compound & space group & functional & volume [A^3/atom] \\
\hline
SrBi2O(BO3)2 & P63/m & r2SCAN+rVV10 & 12.8 \\